Calculated properties

NaMnVO4 (space group Pnma); PBE+U; ΔEf -2.31 eV/atom